Simulation summary

DFT-PBEsol gives Si self-diffusion along the Σ3 (112)[1-10] symmetric tilt grain boundary in diamond-cubic Si (defect charge state 0) (remark: not checked against measurements) a vacancy formation energy of Si of 2.91 eV and an energy of formation of a Si self-interstitial of 1.97 eV.